Simulation summary

formula  space group  case  theory  remark  result
CuIrSc$_4$Zn$_2$  R$\bar{3}$m  -  AM05  doubtful: the average over energy may be far from the value at the Fermi level itself, and can even change the other way  DOS within ~0.4 eV of E$_F$ 0.676 states/eV per atom
Al$_7$Co$_2$Cu$_2$Ru$_4$  Cm  -  DFT (r2SCAN)  -  DOS within ~0.4 eV of E$_F$ 0.424 states/eV per atom; spin polarisation in the vicinity of the Fermi level -21.83 %; maximum spin magnetic moment on a single atom 2.221 μB
C$_4$Mo$_2$SiTi  P3m1  Ta at the Mo position (site 4 of 4), with 8.33% tantalum  DFT (r2SCAN)  -  DOS within ~0.4 eV of E$_F$ 0.462 states/eV per atom
Se$_2$V  -  ultrathin sheet, biaxial strain ε$_∥$ = +1.6%  DFT-PBEsol  -  DOS within ~0.4 eV of E$_F$ 0.605 states/eV per atom; spin polarisation in the vicinity of the Fermi level -0.82 %; maximum spin magnetic moment on a single atom 0.445 μB
AlInNSb  R3m  Se at the N position, with 14.3% selenium  DFT-PBEsol  -  DOS within ~0.4 eV of E$_F$ 0.229 states/eV per atom
CSi3  P3m1  neutral Si vacancy (next to 3 C), 36-atom cell  DFT-PBEsol  -  DOS within ~0.4 eV of E$_F$ 0.186 states/eV per atom
NbRu$_2$Ti  Fm$\bar{3}$m  -  DFT-PBE  doubtful  DOS within ~0.4 eV of E$_F$ 0.843 states/eV per atom
ScVSi2S2  P4mm  As substituting for Si, 1 in 8  DFT-PBEsol  -  DOS within ~0.4 eV of E$_F$ 0.444 states/eV per atom; spin polarisation in the vicinity of the Fermi level 2.80 %; maximum spin magnetic moment on a single atom 0.087 μB
delafossite CoO$_2$Pt  -  -  DFT (r2SCAN)  -  DOS within ~0.4 eV of E$_F$ 0.174 states/eV per atom
Si$_2$TiW  P$\bar{6}$m2  Ga at the Si position, with 12.5% gallium  vdW-DF-cx  -  DOS within ~0.4 eV of E$_F$ 0.561 states/eV per atom
CNTa$_2$  P3m1  O at the N position, 25% O doping, -3% biaxial strain in the (0001) plane  DFT (r2SCAN)  -  DOS within ~0.4 eV of E$_F$ 0.422 states/eV per atom
BeC$_2$S$_2$Si$_2$Zn  -  ultrathin sheet  PBE+D3(BJ)  -  DOS within ~0.4 eV of E$_F$ 0.152 states/eV per atom